First-principles data

1. Th2Fe17H3 (R-3m), thorium-site tantalum, 1-in-4 replacement: DFT (PBEsol) (remark: doubtful) N(E) within ~0.4 eV of E_F 1.214 states/eV per atom, spin polarisation near the Fermi level 4.65 %, total spin moment per cell 39.79 μB, highest spin magnetic moment among all atomic sites 2.165 μB
2. A-site-ordered perovskite Cu3AgV4O12: DFT (r2SCAN) N(E) within ~0.4 eV of E_F 0.373 states/eV per atom
3. AuAg12In2Sn (P4mm), neutral interstitial gold, 32 atoms per supercell: N12 N(E) within ~0.4 eV of E_F 0.279 states/eV per atom
4. gadolinium iridate (Fd-3m), neutral interstitial oxygen, 44 atoms per supercell: BEEF-vdW N(E) within ~0.4 eV of E_F 0.418 states/eV per atom, spin polarisation near the Fermi level 1.81 %, total spin moment per cell 56.08 μB, highest spin magnetic moment among all atomic sites 6.754 μB
5. hexagonal Mn3Ge, manganese-site sodium, 1-in-18 replacement: DFT (r2SCAN) N(E) within ~0.4 eV of E_F 0.700 states/eV per atom, spin polarisation near the Fermi level -39.69 %, total spin moment per cell 62.43 μB, highest spin magnetic moment among all atomic sites 3.870 μB
6. β-tungsten diphosphide, tungsten-site lithium, 1-in-12 replacement: hybrid DFT (HSE06) N(E) within ~0.4 eV of E_F 0.144 states/eV per atom
7. Hf3Rh2In3 (P31m), neutral antisite hafnium on the rhodium sublattice, 48 atoms per supercell: rev-vdW-DF2 N(E) within ~0.4 eV of E_F 0.530 states/eV per atom
8. NbCr2Se6 (C2/m), neutral vacancy on the chromium sublattice, 27 atoms per supercell: rVV10 N(E) within ~0.4 eV of E_F 0.456 states/eV per atom, spin polarisation near the Fermi level 45.42 %, total spin moment per cell 12.56 μB, highest spin magnetic moment among all atomic sites 2.653 μB
9. Y4CoNi2Ga (Pmm2): DFT (r2SCAN) N(E) within ~0.4 eV of E_F 0.831 states/eV per atom, formation energy referenced to the Pmm2 phases of Y4Co3Ga and Y4Ni3Ga 25.89 meV per atom
10. Co3Ag2 (P3m1), silver-site palladium (site 3 of 4), dopant: Pd, 25%: SCAN+rVV10 N(E) within ~0.4 eV of E_F 0.743 states/eV per atom, spin polarisation near the Fermi level -62.93 %, total spin moment per cell 11.46 μB, highest spin magnetic moment among all atomic sites 2.086 μB
11. MgTa3B8 (P6/mmm): rev-vdW-DF2 N(E) within ~0.4 eV of E_F 0.239 states/eV per atom
12. La2CoCuO6 (R-3), neutral interstitial oxygen, 40 atoms per supercell: hybrid DFT (HSE06) (remark: doubtful: the cells may be in different spin or electronic states, so their differences needn't come from the stated change) N(E) within ~0.4 eV of E_F 0.027 states/eV per atom, spin polarisation near the Fermi level -88.39 %, highest spin magnetic moment among all atomic sites 1.133 μB